Computed values

Within r2SCAN meta-GGA, a ZrxSi1−xO2 (x = 0.7)/4H-SiC stack (remark: a learned potential made the glass) is found to have an insulator density of 4.33 g/cc and an insulator's high-frequency relative permittivity ε∞ of 3.73.
CaWO4 (112) (I41/a) on a CdSe (10-10) (P63mc) substrate, lattice match 2 was studied in r2SCAN+rVV10, where its work of separation per unit area equals 0.620 J/m², its minimum atom–atom distance between film and substrate equals 2.30 Å and its interface dipole Δ equals -0.218 eV.